First-principles data

crystal & symmetry & functional & remark & bulk over shear modulus & longitudinal sound speed [km/s] & transverse sound speed [km/s] & mean sound speed [km/s] & Debye temperature [K] & minimum lattice thermal conductivity [W/(m K)] & measured \\
\hline
La4Ir3Ge & Pmm2 & r2SCAN & metallic, and in good metals electrons carry most of the heat & 4.41 & 3.34 & 1.39 & 1.57 & 161 & 0.40 & - \\
Y2Co5Ga2 & R-3m & r2SCAN & metallic, and in good metals electrons carry most of the heat & 2.18 & 5.10 & 2.72 & 3.04 & 367 & 0.96 & - \\
YRu2Sb2 & I4/mmm & r2SCAN & metallic, and in good metals electrons carry most of the heat & 2.89 & 4.71 & 2.29 & 2.58 & 278 & 0.68 & - \\
CoCr2GeO6 & R3, No. 146 & r2SCAN+U & - & 2.03 & 8.07 & 4.40 & 4.91 & 683 & 2.1 & - \\
laitakarite (Bi4SSe2) & - & r2SCAN+rVV10 & metallic, and in good metals electrons carry most of the heat & 1.97 & 2.79 & 1.53 & 1.71 & 164 & 0.34 & - \\
CaIr6Si4 & P-6m2 & r2SCAN & metallic, and in good metals electrons carry most of the heat & 2.22 & 5.43 & 2.88 & 3.22 & 391 & 1.0 & - \\
AgCu3F6 & C2/m, No. 12 & r2SCAN & - & 5.15 & 4.03 & 1.58 & 1.80 & 230 & 0.74 & - \\
V3O7 (trivanadium heptoxide) & Pmmn, No. 59 & r2SCAN+U+rVV10 & - & 1.63 & 6.06 & 3.52 & 3.90 & 507 & 1.4 & - \\
SrSO4 (strontium sulfate) & I41/a, No. 88 & r2SCAN & - & 2.66 & 5.55 & 2.78 & 3.12 & 397 & 1.1 & SrSO4 (celestite, Pnma): longitudinal speed of sound = 5.28 km/s (isotropic polycrystalline average), transverse speed of sound = 2.33 km/s (isotropic polycrystalline average) \\
Ga2SiSnSr3 & Imm2, No. 44 & r2SCAN & metallic, and in good metals electrons carry most of the heat & 1.35 & 4.38 & 2.67 & 2.95 & 286 & 0.57 & - \\
Y2RhBi & P21/m & r2SCAN+rVV10 & metallic, and in good metals electrons carry most of the heat & 2.32 & 3.89 & 2.03 & 2.28 & 231 & 0.52 & - \\
VAs (vanadium arsenide) & Cmcm, No. 63 & r2SCAN & metallic, and in good metals electrons carry most of the heat & 1.37 & 5.79 & 3.52 & 3.89 & 457 & 1.1 & - \\
Co12Eu2P7 & P-6, No. 174 & r2SCAN & metallic, and in good metals electrons carry most of the heat & 1.70 & 6.37 & 3.66 & 4.07 & 528 & 1.4 & - \\
MnZn3 & P63/mmc, No. 194 & r2SCAN & metallic, and in good metals electrons carry most of the heat & 2.04 & 4.56 & 2.48 & 2.77 & 343 & 0.91 & - \\
LiAc(CO3)2 & C2/c & r2SCAN & - & 2.58 & 5.32 & 2.69 & 3.02 & 392 & 1.1 & - \\
Cu2B2Se3S & C2 & r2SCAN & - & 1.81 & 5.77 & 3.25 & 3.62 & 426 & 1.1 & - \\
NiTa2O6 & P42/mnm & r2SCAN+U & - & 2.20 & 6.33 & 3.37 & 3.76 & 499 & 1.4 & - \\
CuS4SrTa & P21/m, No. 11 & r2SCAN+rVV10 & - & 2.37 & 2.87 & 1.49 & 1.67 & 172 & 0.39 & - \\
Hf3Cu2Al7 & R-3m & r2SCAN & metallic, and in good metals electrons carry most of the heat & 1.41 & 5.86 & 3.53 & 3.91 & 461 & 1.1 & - \\
Y3Ni6Ge2 & Im-3m & r2SCAN & metallic, and in good metals electrons carry most of the heat & 1.79 & 5.36 & 3.04 & 3.38 & 403 & 1.0 & - \\
Ag4AuF5 & Immm & r2SCAN & - & 5.70 & 3.25 & 1.22 & 1.39 & 165 & 0.51 & - \\
La2SnO & P4/nmm & r2SCAN+rVV10 & metallic, and in good metals electrons carry most of the heat & 2.17 & 4.18 & 2.23 & 2.49 & 250 & 0.54 & - \\
La6P5Te & C2/m, No. 12 & r2SCAN+rVV10 & metallic, and in good metals electrons carry most of the heat & 1.67 & 5.01 & 2.89 & 3.21 & 313 & 0.64 & - \\
CoNi2Te4 & Imma, No. 74 & r2SCAN & metallic, and in good metals electrons carry most of the heat & 2.26 & 4.27 & 2.25 & 2.52 & 270 & 0.64 & - \\